First-principles data

Formula	System	Theory	Surface energy [J/m²]
A15 Ta3Sn	(211) facet	DFT-r2SCAN	2.04